Simulation summary

Co5GaAl4 [P4/mmm]
functional: PBEsol
elastic constant C33: 303.7 GPa
elastic constant C44: 147.3 GPa
Poisson's ratio (Hill average): 0.255
longitudinal speed of sound in a polycrystal: 7.083 km/s
transverse speed of sound in a polycrystal: 4.063 km/s
elastic Debye temperature: 599.1 K